First-principles data

We ran a mean-field microkinetic model on optB88-vdW//rev-vdW-DF2 (worse than guessing on published processes) on thermal ALD of TiAl on Al-terminated γ-TiAl(110) from TiCpCl3, then AlI3, then H2 (doses: 10 Pa for 2 s then 100 Pa for 10 s then 100 Pa for 10 s, with 5 s purges) (remark: this model missed its lab check; the model has no sink for the precursor's carbon, so any that stays limits growth; saturation is unsure, as dense layers rebuild the surface; etching, with solid TiC favoured; that may be false, as this functional puts deposition too far uphill; the amount may depend on the film's assumed reach) and found that its net per-cycle Al growth at 300 °C is -3.5 atoms/nm² and its net per-cycle Ti growth at 300 °C is -3.5 atoms/nm².